Calculated properties

| crystal | space group | system | method | electron affinity [eV] |
|---|---|---|---|---|
| Si2CO2 | I-4m2 | nanosheet, 1L | PBE+D3(BJ) | 4.43 |